DFT results

formula	space group	system	theory	formation energy per atom [eV per atom]
CaCoO$_5$As	P-1	treated as non-magnetic	r²SCAN	-1.85